First-principles data

| Crystal | System | Functional | Remark | Result |
|---|---|---|---|---|
| amorphous InGaZnO4 | Ga atom (bonded to 5 O; 3.94 Å from the defect) at an O vacancy holding one H (charge +1; as H on metal; the missing O was bonded to 1 Ga and 2 Zn; nearest metals Zn at 1.8 Å, Zn at 2.6 Å, Ga at 3.5 Å, Zn at 3.6 Å and Zn at 3.6 Å) | r²SCAN | not checked against measurements; a learned potential made the glass; includes a lasting rearrangement of the glass; without the cell's charged background, about 0.2 eV higher per unit of positive charge; with the core hole its sign may differ | initial-state gallium 1s core-electron binding energy minus its mean value in the film without defects 0.03 eV; change in the atom's initial-state Ga 1s binding energy on introducing the defect -0.09 eV |
| amorphous gallium-zinc oxide (5:1 Ga:Zn) | Ga atom (with a share of the trapped electrons; neighbours O at 1.85, 1.88 and 1.91 Å; nearest metal Ga at 2.48 Å; 3.45 Å from the defect) at interstitial H (charge -1; as a hydroxyl; nearest metals Ga at 2.6 Å, Zn at 2.7 Å, Ga at 3.1 Å, Ga at 3.2 Å and Ga at 3.3 Å) | r²SCAN | not checked against measurements; a learned potential made the glass; metals trap two of the electrons, and in HSE06 such forms are almost never as stable as charge +1; includes a lasting rearrangement of the glass; without the cell's charged background, about 0.2 eV higher per unit of positive charge; with the core hole its sign may differ | initial-state gallium 1s core-electron binding energy minus its mean value in the film without defects -0.13 eV; change in the atom's initial-state Ga 1s binding energy on introducing the defect 0.48 eV |
| a-InGaZnO (In:Ga:Zn = 1:3:2) | Ga atom (bonded to 4 O; 3.63 Å from the defect) at interstitial H (charge -1; as a hydroxyl; nearest metals Zn at 2.4 Å, Zn at 2.5 Å, Ga at 2.5 Å, Zn at 2.8 Å and In at 3.1 Å) | r²SCAN | not checked against measurements; a learned potential made the glass; metals trap two of the electrons, and in HSE06 such forms are almost never as stable as charge +1; includes a lasting rearrangement of the glass; without the cell's charged background, about 0.2 eV higher per unit of positive charge; with the core hole its sign may differ | initial-state gallium 1s core-electron binding energy minus its mean value in the film without defects 0.05 eV; change in the atom's initial-state Ga 1s binding energy on introducing the defect -0.10 eV |
| amorphous In-Ga-Zn oxide (In:Ga:Zn = 2:2:1) | Ga atom (neighbours O at 1.83, 1.85, 1.85 and 1.86 Å; nearest metal In at 3.04 Å), defect-free, quenched sample 8 | r²SCAN | not checked against measurements; a learned potential made the glass | initial-state gallium 1s core-electron binding energy minus its mean value in the film without defects 0.02 eV |
| a-InGaZnO (In:Ga:Zn = 3:1:2) | Ga atom (with a share of the trapped electrons; neighbours O at 1.86, 1.87 and 1.90 Å; nearest metal In at 2.57 Å; 1.85 Å from the defect) at an O vacancy holding one H (charge -1; as H on metal; the missing O was bonded to 2 In, 1 Ga and 1 Zn; nearest metals Ga at 1.9 Å, Zn at 1.9 Å, In at 2.1 Å, In at 2.3 Å and In at 3.7 Å) | r²SCAN | not checked against measurements; a learned potential made the glass; metals trap two of the electrons, and in HSE06 such forms are almost never as stable as charge +1; without the cell's charged background, about 0.2 eV higher per unit of positive charge; with the core hole its sign may differ | initial-state gallium 1s core-electron binding energy minus its mean value in the film without defects 0.09 eV; change in the atom's initial-state Ga 1s binding energy on introducing the defect -0.03 eV |
| a-InGaZnO (In:Ga:Zn = 2:3:1) | Ga atom (bonded to 4 O; 3.48 Å from the defect) at an O vacancy (charge +2; the missing O was bonded to 1 In and 2 Ga; nearest metals In at 2.1 Å, Ga at 2.3 Å, Ga at 2.5 Å, Ga at 2.6 Å and Ga at 3.5 Å) | r²SCAN | not checked against measurements; a learned potential made the glass; without the cell's charged background, about 0.2 eV higher per unit of positive charge; with the core hole its sign may differ | initial-state gallium 1s core-electron binding energy minus its mean value in the film without defects 0.20 eV; change in the atom's initial-state Ga 1s binding energy on introducing the defect -0.10 eV |
| amorphous Ga2O3 | Ga atom (bonded to 4 O; 2.52 Å from the defect) at interstitial H (charge -1; as a hydroxyl; nearest metals Ga at 2.5 Å, Ga at 2.5 Å, Ga at 2.6 Å, Ga at 2.7 Å and Ga at 2.7 Å) | r²SCAN | not checked against measurements; a learned potential made the glass; metals trap two of the electrons, and in HSE06 such forms are almost never as stable as charge +1; includes a lasting rearrangement of the glass; without the cell's charged background, about 0.2 eV higher per unit of positive charge; with the core hole its sign may differ | initial-state gallium 1s core-electron binding energy minus its mean value in the film without defects 0.29 eV; change in the atom's initial-state Ga 1s binding energy on introducing the defect 0.28 eV |
| amorphous gallium-zinc oxide (1:2 Ga:Zn) | Ga atom (bonded to 4 O; 3.16 Å from the defect) at an O vacancy holding two H (charge 0; as two H on metals; the missing O was bonded to 2 Ga and 1 Zn; nearest metals Ga at 1.8 Å, Zn at 2.0 Å, Zn at 2.5 Å, Zn at 2.6 Å and Zn at 3.5 Å) | r²SCAN | not checked against measurements; a learned potential made the glass; includes a lasting rearrangement of the glass; with the core hole its sign may differ | initial-state gallium 1s core-electron binding energy minus its mean value in the film without defects 0.02 eV; change in the atom's initial-state Ga 1s binding energy on introducing the defect -0.17 eV |